Within DFT-HSE06, an As vacancy with added F near the interface of Al2O3 on cation-terminated In0.5Ga0.5As(001) (7.9 Å into the In0.5Ga0.5As from interface 1, the upper cation-terminated (001) face of In0.5Ga0.5As against Al2O3) (remark: one site in one model; one charge is only metastable; this method missed its lab check) is found to have a transition level above valence band of In0.5Ga0.5As (+2/+1) of 0.59 eV and a transition level above valence band of In0.5Ga0.5As (+1/0) of -0.03 eV.